Compound & Case & Method & Remark & Ga 2p chemical shift in binding energy, referenced to the average of all Ga sites in the defect-free film [eV] \\
\hline
InGaZnO₄ (amorphous) & Ga atom (neighbours O at 1.84, 1.85 and 1.87 Å; H at 1.57 Å; nearest metal Zn at 2.96 Å; 1.57 Å from the defect) at an O vacancy holding one H (charge +1; as H on metal; the missing O was bonded to 1 In, 1 Ga and 2 Zn; nearest metals Ga at 1.9 Å, In at 2.3 Å, Zn at 2.6 Å, Zn at 3.1 Å and In at 3.6 Å) & HSE06 ΔSCF on r2SCAN geometries & not checked against measurements; a learned potential made the glass; includes a lasting rearrangement of the glass; without the cell's charged background, about 0.2 eV higher per unit of positive charge & -0.19 \\